Computed values

CdLaCsTe$_{3}$ (#63)
functional: r²SCAN
total magnetic moment per atom: 0.0 μ_B/atom

BeTiP (#189)
functional: r²SCAN
remark: the magnetic order is undecided
total magnetic moment per atom: 0.1 μ_B/atom

RbAgTe (P213)
functional: vdW-DF-cx
total magnetic moment per atom: 0.0 μ_B/atom

Rh3Sn (Pm-3m)
functional: r²SCAN
total magnetic moment per atom: 0.0 μ_B/atom

RbTh$_{2}$P$_{3}$O$_{12}$ (#167)
functional: r²SCAN
total magnetic moment per atom: 0.0 μ_B/atom

monoclinic WO2 (P21/c)
functional: r²SCAN+U
total magnetic moment per atom: 0.0 μ_B/atom

TcMo$_{4}$SiB$_{2}$ (#140)
functional: r²SCAN
total magnetic moment per atom: 0.0 μ_B/atom

CsGaF4 (P4/mmm)
functional: r²SCAN
total magnetic moment per atom: 0.0 μ_B/atom